First-principles data

Within DFT (r2SCAN), ordered Ge0.5Sn0.5V2C2 (space group P3m1, trigonal) is found to have a formation energy of 0.15 eV per atom. Cd3SeTe2 (space group Imm2, orthorhombic) ((010) biaxial strain, ε = +1.5%) was studied in DFT-PBEsol, where its volume equals 32.3 Å³ per atom. Within PET-OMat-S (machine-learned potential), CoCdSe2 (space group R3m, rhombohedral) is found to have a lowest optical phonon at the zone centre (negative if imaginary) of 47.12 cm⁻¹. Al2AsSb (space group R3m) (+0.8% biaxial strain in the (0001) plane) was studied in DFT-PBE (remark: without LO-TO splitting), where its highest zone-center phonon equals 343 cm⁻¹. NbAlB4 (space group Pmmm) (+2.4% biaxial strain in the (100) plane, other dimensions held) was studied in PBE+SOC, where its calculated band gap equals 0.00 eV. Al4Cu3 (space group C2/m, monoclinic) was studied in DFT-PBE, where its density of states within about 0.2 eV of the Fermi level equals 0.311 states/eV per atom. Within DFT (r2SCAN), ordered Mg0.5Cd0.5Sn0.5Ge0.5O3 (space group R3, rhombohedral) (biaxially strained by +3% in the (0001) plane, cell otherwise fixed) is found to have a hole mass (harmonic mean over directions) of 2.128 m_e and a mean in-plane stress, positive in tension of 12.60 GPa. Within HSEsol, Ga3PSb2 (space group Imm2) is found to have a calculated smallest direct gap of 0.834 eV. Within AM05, Ru2ThGe2 (space group I4/mmm, tetragonal) is found to have a formation energy of -0.70 eV per atom. NiPtIr2Si4 (space group Pm, monoclinic) ((100) biaxial strain, ε = +1.2%) was studied in PW91, where its density of states within about 0.2 eV of the Fermi level equals 0.173 states/eV per atom. Within HSE06@PBE, Ga4Te2SeS (space group P3m1) is found to have a calculated band gap of 0.47 eV. Within CHGNet 0.3.0 (machine-learned potential), MgO (space group Fm-3m) (+0.75% uniaxial strain along [110]) is found to have an energy relative to the unstrained cell of 0.343 meV/atom and a uniaxial stress, positive in tension of 1.512 GPa.